Simulation summary

- Cu₂LaP₂, film, in (10-11) orientation,, ≈12-Å-thick layer with the outermost La substituted by Hf, indices in the ordered crystal's lattice basis: DFT (r2SCAN) density of states within about 0.2 eV of the Fermi energy 0.448 states/eV per atom
- Ti₃Te₄ in C2/m, #12: DFT (LDA) density of states within about 0.2 eV of the Fermi energy 0.852 states/eV per atom
- Ru₂Cr(001) surface in C2/m, #12, 6.0 Å thick film: DFT (r2SCAN) (remark: doubtful) density of states within about 0.2 eV of the Fermi energy 1.092 states/eV per atom, spin polarization near the Fermi level 5.99 %, maximum local spin moment 2.930 Bohr magnetons
- BaRhCu2 in R-3m: SCAN+rVV10 density of states within about 0.2 eV of the Fermi energy 0.489 states/eV per atom, average v_F 4.973 10⁵ m/s